How well do first-principles methods describe Gd2C3 (I-43d)?

Lattice constant a
- calculated, PBEsol: 8.223 Å
- experiment: 8.341 Å (Pu2C3 type)
- experiment: 8.322 Å (Pu2C3 type, cubic)

Density
- calculated, r2SCAN: 8.02 g/cm³
- experiment: 8.024 g/cm³ (X-ray)